Simulation summary

We ran r2SCAN+rVV10 on the band of the torsion of OH bonded to Si (one mode per cell) at the reacting site after the step O-H* + HfCp(NMe2)3 → O-Hf(C5H5)(NMe2)2* + HNMe2 on α-cristobalite SiO2(101) with 4.9 single silanols per nm² (1.6 nm² cell) (remark: not checked against measurements; the product may have lower forms) and found that its per-cell infrared absorption intensity for light polarized normal to the surface is 1.4 km/mol.

When the band of the bend of CH bonded to two C and Hf (the 5th highest in wavenumber of 6 such; 2 modes per cell) at the reacting site after the step Si-H* + HfCp(NMe2)3 → Si-Hf(C5H5)(NMe2)2* + HNMe2 on Si(100)-(2×1), with one H on each dimer atom (1.2 nm² cell) is calculated with rev-vdW-DF2 (remark: not checked against measurements; the product may have lower forms), the per-cell infrared absorption intensity for light polarized normal to the surface is 0.3 km/mol.

When the band of the rock of CH2 bonded to C and N (mixed with the rock of CH3 bonded to C; rock of CH3 bonded to N; the higher in wavenumber of 2 such; 2 modes per cell) at the reacting site after the step Ge-H* + Hf(NEtMe)4 → Ge-Hf(NEtMe)3* + HNEtMe on Ge(100)-(2×1), with one H on each dimer atom (1.3 nm² cell) is calculated with DFT (PBEsol) (remark: not checked against measurements; the product may have lower forms), the per-cell infrared absorption intensity for light polarized normal to the surface is 2.9 km/mol.

We ran DFT (PBEsol) on the band of the Si-O stretch of OH bonded to Si (mixed with the motion of the slab's own bonds; the lower in wavenumber of 2 such; 11 modes per cell) on 4H-SiC(0001) slab with one OH adsorbed on every first-layer Si atom (1.0 nm² cell) (remark: not checked against measurements; an idealized termination) and found that its per-cell infrared absorption intensity for light polarized normal to the surface is 0.0 km/mol.

We ran DFT (PBEsol) on the band of the rock of NH2 bonded to Si (the 2nd highest in wavenumber of 3 such; one mode per cell) at the reacting site after the step N-H* + Hf(NMe2)4 → N-Hf(NMe2)3* + HNMe2 on β-Si3N4(0001) with surface densities of 6.0 nm⁻² for NH2 and 6.0 nm⁻² for NH (1.5 nm² cell) (remark: not checked against measurements; the product may have lower forms; less sure, as it couples to atoms that were held) and found that its per-cell infrared absorption intensity for light polarized normal to the surface is 3.4 km/mol.

When the band of the bend of OH bonded to three Al (the higher in wavenumber of 2 such; one mode per cell) on OH-terminated amorphous Al2O3 (7.2 OH nm⁻²) (1.1 nm² cell) is calculated with DFT (PBEsol) (remark: not checked against measurements; one small patch, and a learned potential made the glass), the per-cell infrared absorption intensity for light polarized normal to the surface is 0.4 km/mol.

When the band of the symmetric C-H stretch of CH3 bonded to N (one mode per cell) at the reacting site after the step SiMe3(NMe2) → SiMe3* + NMe2* on bare m-HfO2(-111) (1.3 nm² cell) is calculated with DFT (PBEsol) (remark: not checked against measurements; the product may have lower forms; rough, from few k-points), the absolute IR intensity A per cell (E ∥ surface, both directions summed) is 46 km/mol.

We ran DFT (PBEsol) on the band of the in-plane vibration of H bonded to three W (the lower in wavenumber of 2 such; 2 modes per cell) at the reacting site after the step H2 → H* + H* (H2 dissociates at a bond to H) on bare W(110) surface (1.1 nm² cell) (remark: not checked against measurements; the product may have lower forms) and found that its per-cell infrared absorption intensity for light polarized normal to the surface is 0.1 km/mol.

We ran rev-vdW-DF2 on the band of the torsion of OH bonded to Sn (3 modes per cell) on hydroxylated rutile SnO2(110), with 4.7 terminal OH and 4.7 bridging OH per nm² (1.3 nm² cell) (remark: not checked against measurements) and found that its per-cell infrared absorption intensity for light polarized normal to the surface is 41 km/mol.

When the band of the O-H stretch of hydrogen-bonded OH bonded to three Mg (2 modes per cell) at the reacting site after the step O-H* + MoO2Cl2 → O-MoO2Cl* + HCl on hydroxylated MgO(111), with 13.1 bridging OH per nm² (0.9 nm² cell) is calculated with DFT (PBEsol) (remark: not checked against measurements; the product may have lower forms; rough, from few k-points), the absolute IR intensity A per cell (E ∥ surface, both directions summed) is 460 km/mol.

We ran DFT (PBEsol) on the band of the antisymmetric deformation of CH3 bonded to Si (mixed with the antisymmetric deformation of CH3 bonded to Al and Si; 4 modes per cell) at the reacting site after the step SiMe3(NMe2) → SiMe3* + NMe2* on bare AlN(10-10) (0.9 nm² cell) (remark: not checked against measurements; the product may have lower forms) and found that its per-cell infrared absorption intensity for light polarized normal to the surface is 3.5 km/mol.

We ran rev-vdW-DF2 on the band of the Mo-Cl stretch of Cl bonded to Mo and Ru (one mode per cell) at the reacting site after the step MoOCl4 → MoOCl3* + Cl* on bare Ru(0001) surface (1.0 nm² cell) (remark: not checked against measurements; the product may have lower forms) and found that its per-cell infrared absorption intensity for light polarized normal to the surface is 1.5 km/mol.

We ran rev-vdW-DF2 on the band of the wag of SH2 bonded to Zn (mixed with the bend of SH bonded to Zn; rock of SH2 bonded to Zn; the higher in wavenumber of 2 such; one mode per cell) on mixed adlayer of H2S, SH and H on sphalerite-structure ZnS(110), formed by adsorbing one molecule per top-layer Zn and dissociating a third of the molecules (1.2 nm² cell) (remark: not checked against measurements) and found that its per-cell infrared absorption intensity for light polarized normal to the surface is 0.0 km/mol.